Simulation summary

We ran r2SCAN meta-GGA on orthorhombic ReMn2B (rhenium manganese boride) in Cmcm, orthorhombic and found that its net spin moment is 0.00 μ_B/atom.
When cubic MgHfF6 (magnesium hafnium fluoride) in Fm-3m, cubic is calculated with r2SCAN+U, scaled to measurement, the r2SCAN+U-derived photon energy of Mn(II) emission is 2.12 eV.
We ran r2SCAN+rVV10 on orthorhombic intermetallic Y2InSn3 in Amm2, orthorhombic and found that its ΔEf is -0.66 eV/atom.
We ran r2SCAN+rVV10 on Cd3Bi4As2 in P-1 and found that its ΔEf is 0.07 eV/atom.
We ran r2SCAN meta-GGA on the (112) surface of triclinic K2Cd(SeO4)2·2H2O in P-1, triclinic and found that its specific surface energy is 0.31 J m-2.
We ran NEVPT2 on orthorhombic Cd2 Hg1 S2 Se1 in Cmc2_1, orthorhombic and found that its Co²⁺ ⁴T_1(F) absorption band energy is 0.709 eV and its Co²⁺ ⁴T_1(P) band position is 2.28 eV.
When 6H-CaAlSi in P6_3/mmc, hexagonal is calculated with DFT (PBEsol), the V/N is 21.6 Å³/atom.
We ran r2SCAN meta-GGA on NbNiSi in Pnma and found that its compression modulus is 222 GPa.
We ran r2SCAN meta-GGA on monoclinic K2Mg2O3 (potassium magnesium oxide) in P2_1/c, monoclinic and found that its D_calc is 2.77 g cm⁻³, its signed distance to the hull of all other phases (positive above) is 23 meV per atom and its cohesive energy Ec is 4.13 eV/atom.
We ran DFT (PBEsol) on tetragonal Cr3 Ge1 N1 in P-42_1m, tetragonal (remark: the magnetic order is undecided) and found that its largest atom-resolved magnetic moment is 0.40 μB, its saturation magnetic polarisation Js is 0.10 T and its abs((N_↑ − N_↓)/(N_↑ + N_↓)) at EF is 15 %.
We ran r2SCAN meta-GGA on Al4GeO8 in C2/m and found that its compression modulus is 193 GPa.
When the (001) surface of tetragonal intermetallic Pd2AgAl in P4/mmm, tetragonal is calculated with RPA, on RPBE's structures, the E_ads^RPA(OH) is 0.45 eV, the oxygen adsorption energy in the random phase approximation is 1.28 eV and the ΔE_O* − ΔE_OH* at the RPA level is 0.83 eV.